Computed values

Formula; Symmetry; Case; Theory; Lowest optical phonon at the zone centre (negative if imaginary) [cm⁻¹]
ordered Si0.5Ge0.5; Pmma; -1.6% axial strain in the [001] direction; PBE; 97.41